At the r2SCAN shifted to the HSE06 gap level, K2O4Te [Fddd] shows a photon energy hν at the 1 per micron onset of direct absorption of 5.03 eV, a computed onset–gap separation (E_onset − E_gap) of 0.33 eV, a photon energy hν at the 10 per micron onset of direct absorption of 5.44 eV, a linear absorption coefficient (direct transitions, 589 nm) of 0.00 per μm and a η_max of an ideal 0.5 μm thick solar cell (direct transitions only) of 0.0 %.